Task: estimate the r2SCAN+rVV10 result for C₁₂H₁₂ClCuN₅O₆ [P-1, No. 2].
Answer: net magnetic moment μ 0.0 μB/atom

Task: estimate the DFT-r2SCAN result for La3Rh4Ge4 [I-43m].
Answer: net magnetic moment μ 0.1 μB/atom

Q: What does DFT-r2SCAN give for Y2CrTcSi2C [Cm]?
A: The net magnetic moment μ is 0.0 μB/atom.

Task: estimate the r2SCAN+rVV10 result for CsBiCuCl6 [C2].
Answer: net magnetic moment μ 0.1 μB/atom

Task: estimate the DFT-r2SCAN result for Sr₃CaAg [Cm, No. 8].
Answer: net magnetic moment μ 0.1 μB/atom

Q: What does DFT-r2SCAN give for Cr₂AsSe [P-6m2, No. 187]?
A: The net magnetic moment μ is 1.8 μB/atom.

Q: What does r2SCAN+U give for Ca2MnO3(PO4) [Cm]?
A: The net magnetic moment μ is 0.0 μB/atom.

Q: What does r2SCAN+U+rVV10 give for Cs₂MgVCl₆ [P-3m1, No. 164]?
A: The net magnetic moment μ is 0.0 μB/atom.

Task: estimate the r2SCAN+U+rVV10 result for CsBiCo₂Br₈ [R-3, No. 148].
Answer: net magnetic moment μ 0.0 μB/atom

Q: What does r2SCAN+rVV10 give for MnTl₂SiPo₄ [I-42m, No. 121]?
A: The net magnetic moment μ is 0.0 μB/atom.

Q: What does r2SCAN+rVV10 give for Na₆AgBr₈ [Fm-3m, No. 225]?
A: The net magnetic moment μ is 0.1 μB/atom.

Task: estimate the r2SCAN+U result for RaVF₆ [C2/m, No. 12].
Answer: net magnetic moment μ 0.1 μB/atom

Q: What does r2SCAN+U give for AcVAsO₆ [P312, No. 149]?
A: The net magnetic moment μ is 0.0 μB/atom.

Task: estimate the DFT-r2SCAN result for Sc6Zn5Ga [Cmmm].
Answer: net magnetic moment μ 0.0 μB/atom

Task: estimate the r2SCAN+U result for Sr₂FeAs₂O₆ [C2/m, No. 12].
Answer: net magnetic moment μ 0.4 μB/atom

Task: estimate the DFT-r2SCAN result for Y4Sn2N [I4/mmm].
Answer: net magnetic moment μ 0.1 μB/atom

Q: What does DFT-r2SCAN give for MnPd3Al4 [P4/mmm]?
A: The net magnetic moment μ is 0.0 μB/atom.

Task: estimate the DFT-r2SCAN result for LiMn₅CoP₄ [Amm2, No. 38].
Answer: net magnetic moment μ 1.1 μB/atom

Task: estimate the DFT-r2SCAN result for PuPtIn [P-62m, No. 189].
Answer: net magnetic moment μ 0.0 μB/atom

Task: estimate the r2SCAN+rVV10 result for PaOICl [R3m, No. 160].
Answer: net magnetic moment μ 0.2 μB/atom

Q: What does r2SCAN+rVV10 give for BaGdI4 [C2/c]?
A: The net magnetic moment μ is 0.0 μB/atom.

Q: What does r2SCAN+U give for PbMn₃(CO₃)₄ [R32, No. 155]?
A: The net magnetic moment μ is 0.0 μB/atom.

Task: estimate the DFT-r2SCAN result for Ba₄Y₂Cu₅PdO₁₄ [Pmmm, No. 47].
Answer: net magnetic moment μ 0.0 μB/atom

Q: What does DFT-r2SCAN give for Na₂MgPaS₄ [P2/m, No. 10]?
A: The net magnetic moment μ is 0.0 μB/atom.